wurtzite zinc(II) oxide [P63mc, no. 186], oxygen divacancy (VO–VO), charge +1, spin 1/2, about C1 symmetry, nucleus: Zn with 3 O at 1.93 to 1.94 Å, 3.35 Å from the atom with the most spin by r2SCAN on HSE06 geometries (remark: this charge is never the stable one; the isotropic part lacks core polarization) → ⁶⁷Zn Fermi contact parameter a 70.2 MHz, ⁶⁷Zn anisotropic hyperfine constant b (A∥ = a + 2b) 5.37 MHz
InGaZnO4 [P2/m], vacancy of Ga next to a vacancy of O, Ga and Zn ordered in rows, charge 0, spin 1/2, on the O site with 2 Ga and 2 Zn at a mean 1.99 Å, about C1 symmetry, nucleus: Zn with 4 O at 1.91 to 2.00 Å, 2.34 Å from the atom with the most spin by DD-PBE0 on HSE06 geometries (remark: the isotropic part lacks core polarization) → ⁶⁷Zn Fermi contact parameter a -23.8 MHz, ⁶⁷Zn anisotropic hyperfine constant b (A∥ = a + 2b) 2.90 MHz